Simulation summary

Formula; Symmetry; System; Functional; Remark; Result
orthorhombic Cd3Cu; Pmm2; -; PET-OMAD-S (machine-learned potential); -; lowest zone-centre optic mode frequency (negative when imaginary) 79.54 cm^-1
orthorhombic ordered Ga0.5Al0.5N; Pmmn; -; GGA-PBEsol; -; "lowest zone-centre optic mode frequency (negative when imaginary) 151.6 cm^-1; orientation-averaged phonon thermal conductivity at room temperature 16.91 W/mK; direction-averaged lattice contribution to the thermal conductivity at room temperature with every element isotopically pure 17.01 W/mK"
triclinic NaAuCdSiS2Se2; P1; on the lattice of NaAgCdSiS2Se2; r²SCAN; -; "lowest zone-centre optic mode frequency (negative when imaginary) 41.87 cm^-1; mean high-frequency relative permittivity 5.748; static refractive index n(0) averaged over directions 2.398"
tetragonal Cr2Sn; I4/mmm; -; LDA; -; lowest zone-centre optic mode frequency (negative when imaginary) 171.3 cm^-1
hcp silver; -; -1% biaxial strain in the (11-20) plane; HSE; -; lowest zone-centre optic mode frequency (negative when imaginary) 71.03 cm^-1
Ru3Sn2Si; Cmmm; -; SevenNet-l3i5 (machine-learned potential); doubtful: it relaxed to a cell whose proportions differ from the given one's by over 8%; lowest zone-centre optic mode frequency (negative when imaginary) -122.9 cm^-1
SrHfAs2O8; P-3m1; -; r²SCAN+D3(BJ); -; "lowest zone-centre optic mode frequency (negative when imaginary) -58.48 cm^-1; mean high-frequency relative permittivity 3.119; static refractive index n(0) averaged over directions 1.766; birefringence Δn (ne − no) -0.005"
HfSn2GeO8; Pmmm; -; GGA-PBEsol; -; lowest zone-centre optic mode frequency (negative when imaginary) 70.94 cm^-1
trigonal CoNiCuSn2; P3m1; -2% biaxial strain in the (11-20) plane; GGA-PBEsol; -; lowest zone-centre optic mode frequency (negative when imaginary) 104.2 cm^-1
tetragonal NbRu2Pt; P4/mmm; +3.38% shear strain between [100] and [001]; HSE; -; lowest zone-centre optic mode frequency (negative when imaginary) 108.7 cm^-1
monoclinic SbNO; Cc; +1% biaxial strain in the (001) plane, other dimensions held; rev-vdW-DF2; doubtful: it relaxed to a cell whose proportions differ from the given one's by over 8%; lowest zone-centre optic mode frequency (negative when imaginary) 139.5 cm^-1
tetragonal Hg2SnPbP4; I-4; -; PET-OMat-S (machine-learned potential); -; lowest zone-centre optic mode frequency (negative when imaginary) 33.42 cm^-1